When FePd5P (P4/mmm) is calculated with DFT-r2SCAN, the EFG V_zz (Fe) is 5.09 ×10²¹ V/m², the η_Q(Fe) is 0.00, the EFG V_zz (P) is 0.50 ×10²¹ V/m² and the η_Q(P) is 0.00.